Calculated properties

Q: What does r²SCAN+U give for NiHfF6 (No. 225)?
A: The largest magnetic moment from the spin density integrated over an atomic sphere is 1.77 μB.

Q: What does r2SCAN meta-GGA give for LaY3O6 (No. 5)?
A: The K0 is 139 GPa.

Q: What does r2SCAN meta-GGA give for PdAl4Si (No. 166)?
A: The intensity reflection coefficient at 450 nm is 62 %, the intensity reflection coefficient at 550 nm is 53 %, the intensity reflection coefficient at 633 nm is 54 % and the intensity reflection coefficient at 650 nm is 54 %.

Task: estimate the r²SCAN+rVV10 result for C16H18OS (No. 2).
Answer: volume per atom 9.0 Å3/atom

Q: What does r2SCAN meta-GGA give for CaAg6O8 (Fm-3m)?
A: The average Bader volume per Ag atom is 20.5 Å^3, the average Bader volume per Ca atom is 11.3 Å^3 and the average Bader volume per O atom is 12.4 Å^3.

Q: What does r²SCAN+rVV10 shifted to the HSE06 gap give for C20H24Cl2N8Ru (I4)?
A: The n(E ⊥ c) at 589 nm is 2.11 and the refractive index n in the crystallographic c direction at λ = 589 nm is 1.77.

Q: What does r2SCAN meta-GGA give for Ti4Co2Pt3 (No. 164)?
A: The unscreened Drude plasma energy is 2.15 eV, the minimum unscreened plasma energy over polarizations is 1.89 eV, the lowest-energy plasmon is 12.95 eV, the solar absorptivity of the opaque material is 46 %, the daylight transmission at 10 nm thickness is 19 % and the spectral width of the indefinite-permittivity range is 0.00 eV.

Task: estimate the r2SCAN meta-GGA result for LaAg4Sn (F-43m).
Answer: DOS at EF with SOC 0.45 per eV per atom

Task: estimate the r2SCAN meta-GGA result for LaUZn2Sb2O2 (No. 99).
Answer: net magnetic moment μ 0.00 μB/atom

Task: estimate the r2SCAN meta-GGA result for Nb4Sn3 (No. 139).
Answer: volume per atom 19.6 Å3/atom

Task: estimate the r2SCAN meta-GGA result for Sc2Mn3Si (P63/mmc).
Answer: mean Bader charge on scandium atoms 1.44 e, mean Bader charge on manganese atoms -0.50 e and mean Bader charge on silicon atoms -1.37 e

Task: estimate the r²SCAN+U+rVV10 result for K2MnSnI6 (No. 148).
Answer: 3p-projected electron count per K site in the occupied bands 6.0, occupied K 3p band center relative to the valence band maximum -13.40 eV, 3d-projected electron count per Mn site in the occupied bands 5.3, occupied Mn 3d band center relative to the valence band maximum -4.22 eV, 5s-projected electron count per Sn site in the occupied bands 1.9 and occupied Sn 5s band center relative to the valence band maximum -5.39 eV